Simulation summary

| crystal | case | theory | remark | ΔEB(O 1s) with respect to the pristine-film O average [eV] |
|---|---|---|---|---|
| amorphous InGaZnO4 of low density (5.24 g/cm³) | O atom (neighbours Ga at 1.91 Å (which has 4 O), Zn at 1.92 Å (4 O), Ga at 1.94 Å (4 O), Zn at 2.43 Å (4 O); 2.71 Å from the defect) at an O vacancy (charge +2; the missing O was bonded to 2 In and 2 Zn; nearest metals In at 2.0 Å, Zn at 2.2 Å, Zn at 2.3 Å, Ga at 3.4 Å and Ga at 3.8 Å) | HSE06 ΔSCF on r2SCAN geometries | not checked against measurements; a learned potential made the glass; includes a lasting rearrangement of the glass; without the cell's charged background, about 0.2 eV higher per unit of positive charge | 0.84 |